Calculated properties

With transition-state theory on optB88-vdW//r2SCAN+rVV10 (no better than guessing on published processes), we obtain for the initial uptake of Mo(C6H6)2 after the inhibitor bis(dimethylamino)dimethylsilane (100 Pa; a layer with a one-molecule gap in each cell wherever it stays) on bare W(110) versus amorphous Si3N4 with surface densities of 4.3 nm⁻² NH2 and 4.3 nm⁻² NH (partial pressure of the precursor: 10 Pa) (remark: r2SCAN+rVV10 missed its lab check on sticking probabilities; first steps on ideal surfaces, not a film's selectivity; one patch of a glass that a learned potential made; the limits are for a further step that takes 1 s or no time; the slab has a lower form; this approach missed its lab check on selectivity; uptake on Si3N4 may be too low; uptake on W(110) may be too high) a minimum log10 ratio of the uptake rate on W(110) to that on Si3N4 at 150 °C of 15.0, a minimum log10 ratio of the uptake rate on W(110) to that on Si3N4 at 250 °C of 13.1, a minimum log10 ratio of the uptake rate on W(110) to that on Si3N4 at 350 °C of 11.8, an upper limit of log10 of the uptake rate on W(110) over that on Si3N4 at 150 °C of 17.5, an upper limit of log10 of the uptake rate on W(110) over that on Si3N4 at 250 °C of 15.0 and an upper limit of log10 of the uptake rate on W(110) over that on Si3N4 at 350 °C of 13.3.